First-principles data

Formula	Symmetry	System	Method	Calculated electronic band gap of the fully Zn-deintercalated structure [eV]
ZnCrF6	R-3	element: Zn	r²SCAN+U	2.16